DFT results

[r2SCAN meta-GGA] a-InGaZnO4 (low density, 4.75 g/cc), In atom (with a share of the trapped electrons; neighbours O at 2.01, 2.18 and 2.21 Å; nearest metal In at 2.77 Å; 2.19 Å from the defect) at an O vacancy (charge 0; the missing O was bonded to 2 In and 1 Zn; nearest metals In at 2.1 Å, In at 2.2 Å, Zn at 2.5 Å, Zn at 2.8 Å and Zn at 3.6 Å) (remark: a learned potential made the glass): excess s-electron population in the atomic sphere over that of the same atom in the absence of the defect = 0.14